First-principles data

| compound | space group | functional | bulk modulus B [GPa] |
|---|---|---|---|
| Br3Cl3N2Y4 | Cm, No. 8 | SevenNet-l3i5+D3(BJ) (machine-learned potential) | 27 |